Calculated properties

* addition OsO4(g) + HCl(g) → OsO3(OH)Cl(g): ωB97X-D3(BJ) Hirshfeld charge on the Os in the first reactant 0.97 e, H-Cl distance (reacting bond in the second reactant) 1.28 Å, H-Cl Mayer bond order (reacting bond in the second reactant) 0.99